Simulation summary

Zn5SeS4 in I-4, temperature: 300, mass of: Se, mass: 32.1 / Boltzmann equation in r2SCAN, with Se's mass set to 32.1 / share of κ_lat due to interband phonon tunnelling at room temperature (r2SCAN, Boltzmann equation, mass substitution on one element) 0.73 % / four-phonon contribution to the total scattering rate of heat-carrying phonons at room temperature with one element's mass modified (BTE, r2SCAN) 18.9 % / phonon mean free path at 50% cumulative lattice thermal conductivity at room temperature (BTE, r2SCAN, one element's mass changed) 325.3 nm / BTE-calculated LTC along the a axis at room temperature using r2SCAN with one element assigned a different mass 33.77 W/(m·K) / b-direction κph at room temperature from the Peierls–Boltzmann equation at the r²SCAN level, with one element assigned a different atomic mass 33.77 W/(m·K) / κL along c at room temperature (r2SCAN BTE, mass of one atomic species changed) 31.50 W/(m·K)
BeZn3S4 in I-42m, temperature: 300, grain: 20, mass of: Be, mass: 65.4 / Boltzmann equation in r2SCAN, with Be's mass set to 65.4 / share of κ_lat due to interband phonon tunnelling at room temperature (r2SCAN, Boltzmann equation, mass substitution on one element) 0.66 % / four-phonon contribution to the total scattering rate of heat-carrying phonons at room temperature with one element's mass modified (BTE, r2SCAN) 12.0 % / phonon mean free path at 50% cumulative lattice thermal conductivity at room temperature (BTE, r2SCAN, one element's mass changed) 278.2 nm / BTE-calculated LTC along the a axis at room temperature using r2SCAN with one element assigned a different mass 26.99 W/(m·K) / b-direction κph at room temperature from the Peierls–Boltzmann equation at the r²SCAN level, with one element assigned a different atomic mass 26.99 W/(m·K) / κL along c at room temperature (r2SCAN BTE, mass of one atomic species changed) 27.87 W/(m·K)
Nb2Se9 in P-1, temperature: 300, mass of: Nb, mass: 180.9 / Boltzmann equation in r2SCAN+rVV10, with Nb's mass set to 180.9 / share of κ_lat due to interband phonon tunnelling at room temperature (r2SCAN, Boltzmann equation, mass substitution on one element) 9.78 % / four-phonon contribution to the total scattering rate of heat-carrying phonons at room temperature with one element's mass modified (BTE, r2SCAN) 15.4 % / phonon mean free path at 50% cumulative lattice thermal conductivity at room temperature (BTE, r2SCAN, one element's mass changed) 28.0 nm / BTE-calculated LTC along the a axis at room temperature using r2SCAN with one element assigned a different mass 1.42 W/(m·K) / b-direction κph at room temperature from the Peierls–Boltzmann equation at the r²SCAN level, with one element assigned a different atomic mass 1.21 W/(m·K) / κL along c at room temperature (r2SCAN BTE, mass of one atomic species changed) 1.17 W/(m·K)
ZnAlON in Pmc21, temperature: 300, mass of: Al, mass: 69.7 / Boltzmann equation in r2SCAN, with Al's mass set to 69.7 / share of κ_lat due to interband phonon tunnelling at room temperature (r2SCAN, Boltzmann equation, mass substitution on one element) 0.36 % / four-phonon contribution to the total scattering rate of heat-carrying phonons at room temperature with one element's mass modified (BTE, r2SCAN) 6.8 % / phonon mean free path at 50% cumulative lattice thermal conductivity at room temperature (BTE, r2SCAN, one element's mass changed) 175.7 nm / BTE-calculated LTC along the a axis at room temperature using r2SCAN with one element assigned a different mass 40.36 W/(m·K) / b-direction κph at room temperature from the Peierls–Boltzmann equation at the r²SCAN level, with one element assigned a different atomic mass 26.49 W/(m·K) / κL along c at room temperature (r2SCAN BTE, mass of one atomic species changed) 31.00 W/(m·K)
Pb2Ni2NbSc in R3m, temperature: 300, mass of: Pb, mass: 118.7 / Boltzmann equation in r2SCAN, with Pb's mass set to 118.7 / share of κ_lat due to interband phonon tunnelling at room temperature (r2SCAN, Boltzmann equation, mass substitution on one element) 1.25 % / four-phonon contribution to the total scattering rate of heat-carrying phonons at room temperature with one element's mass modified (BTE, r2SCAN) 3.3 % / phonon mean free path at 50% cumulative lattice thermal conductivity at room temperature (BTE, r2SCAN, one element's mass changed) 56.6 nm / BTE-calculated LTC along the a axis at room temperature using r2SCAN with one element assigned a different mass 9.41 W/(m·K) / b-direction κph at room temperature from the Peierls–Boltzmann equation at the r²SCAN level, with one element assigned a different atomic mass 9.41 W/(m·K) / κL along c at room temperature (r2SCAN BTE, mass of one atomic species changed) 8.48 W/(m·K)
In2ZnGeN4 in Pmn21, temperature: 300, mass of: N, mass: 28.0 / Boltzmann equation in r2SCAN, with N's mass set to 28 / share of κ_lat due to interband phonon tunnelling at room temperature (r2SCAN, Boltzmann equation, mass substitution on one element) 0.52 % / four-phonon contribution to the total scattering rate of heat-carrying phonons at room temperature with one element's mass modified (BTE, r2SCAN) 4.3 % / phonon mean free path at 50% cumulative lattice thermal conductivity at room temperature (BTE, r2SCAN, one element's mass changed) 238.8 nm / BTE-calculated LTC along the a axis at room temperature using r2SCAN with one element assigned a different mass 26.30 W/(m·K) / b-direction κph at room temperature from the Peierls–Boltzmann equation at the r²SCAN level, with one element assigned a different atomic mass 25.41 W/(m·K) / κL along c at room temperature (r2SCAN BTE, mass of one atomic species changed) 29.65 W/(m·K)
ilmenite-type NaNbO3 in R-3, temperature: 300, grain: 20, mass of: Nb, mass: 121.8 / Boltzmann equation in r2SCAN+rVV10, with Nb's mass set to 121.8 / share of κ_lat due to interband phonon tunnelling at room temperature (r2SCAN, Boltzmann equation, mass substitution on one element) 6.33 % / four-phonon contribution to the total scattering rate of heat-carrying phonons at room temperature with one element's mass modified (BTE, r2SCAN) 6.4 % / phonon mean free path at 50% cumulative lattice thermal conductivity at room temperature (BTE, r2SCAN, one element's mass changed) 27.8 nm / BTE-calculated LTC along the a axis at room temperature using r2SCAN with one element assigned a different mass 6.50 W/(m·K) / b-direction κph at room temperature from the Peierls–Boltzmann equation at the r²SCAN level, with one element assigned a different atomic mass 6.50 W/(m·K) / κL along c at room temperature (r2SCAN BTE, mass of one atomic species changed) 3.28 W/(m·K)
AgCd2BS4 in Pmn21, temperature: 300, mass of: Cd, mass: 200.6 / Boltzmann equation in r2SCAN, with Cd's mass set to 200.6 / share of κ_lat due to interband phonon tunnelling at room temperature (r2SCAN, Boltzmann equation, mass substitution on one element) 6.71 % / four-phonon contribution to the total scattering rate of heat-carrying phonons at room temperature with one element's mass modified (BTE, r2SCAN) 17.4 % / phonon mean free path at 50% cumulative lattice thermal conductivity at room temperature (BTE, r2SCAN, one element's mass changed) 77.2 nm / BTE-calculated LTC along the a axis at room temperature using r2SCAN with one element assigned a different mass 1.41 W/(m·K) / b-direction κph at room temperature from the Peierls–Boltzmann equation at the r²SCAN level, with one element assigned a different atomic mass 1.34 W/(m·K) / κL along c at room temperature (r2SCAN BTE, mass of one atomic species changed) 1.57 W/(m·K)